{"formula": "D023 MgAg3", "sg": "I4/mmm", "case": "(100) surface, 8.1 Å film", "xc": "r2SCAN", "density of electronic states g(E) within roughly 0.2 eV on either side of the Fermi level [states/eV per atom]": 0.283}
{"formula": "cubic Ag2WO4", "xc": "r2SCAN", "average electron effective mass [m_e]": 0.62}
{"formula": "HgAs2", "sg": "P-3m1", "case": "(11-20) surface, 11.1 Å film", "xc": "PET-OMAD-S+D3(BJ) (machine-learned potential)", "surface energy per unit area [J/m^2]": 0.74}
{"formula": "Cd2Zn2S3Se", "sg": "Fmm2, #42", "case": "Cu-for-Zn substitution (Cu_Zn), 10% Cu", "xc": "HSE06", "computed largest spacing between adjacent energy levels near the Fermi level [eV]": 1.245, "computed occupied-unoccupied gap [eV]": 0.883, "net spin magnetic moment per cell [μ_B]": 1, "largest atomic spin magnetic moment [μ_B]": 0.519}
{"formula": "C3N2H4I", "sg": "C2/m, #12", "xc": "HSE06+D3", "V/N [Å3/atom]": 12.8}
{"formula": "YCo2P2", "sg": "P-3m1, #164", "case": "Bi-for-P substitution (Bi_P), 1 in 12", "xc": "PBEsol", "density of electronic states g(E) within roughly 0.4 eV on either side of the Fermi level [states/eV per atom]": 0.674}
{"formula": "Fe3Pd4Ni", "sg": "I4/mmm, #139", "xc": "HSE06", "net magnetization [Bohr magnetons per atom]": 1.51}
{"formula": "Mg2Sc4Sn3Si", "sg": "Amm2, #38", "xc": "PET-OMat-S (machine-learned potential)", "modulus of rigidity (Hill average) [GPa]": 40.85, "aggregate Young's modulus Y (VRH) [GPa]": 102.7, "ω_max(Γ) of the simulation cell [cm^-1]": 299.4, "excess enthalpy over a mechanical mixture of P4/mbm MgSc2Sn2 and P4/mbm MgSc2Si2 [meV atom⁻¹]": 20.73, "Poisson's ratio (Hill)": 0.258, "polycrystalline longitudinal elastic wave velocity vl [km s⁻¹]": 5.244}